Calculations on CdSc2O4 (space group Fd-3m, cubic) with PBE yield a static dielectric constant of 17.8.